DFT results

At the DFT-r2SCAN level, a sulfur dopant on an oxygen site (S_{O}) (next to 1 Mo) in La6MoO12 (R-3, #148) (2.78% S) shows a calculated largest eigenvalue gap in the neighborhood of the Fermi level of 2.387 eV and a calculated energy of the lowest unoccupied state relative to the highest occupied state of 2.387 eV.
According to DFT-r2SCAN, the (11-20) facet of RbWCl6 (R-3m, #166) (14.2 Å film) has an average nearest-neighbour interatomic distance of 2.468 angstrom, a z_max − z_min of the slab's atomic positions of 12.92 angstrom and a shortest interatomic contact of 2.314 angstrom.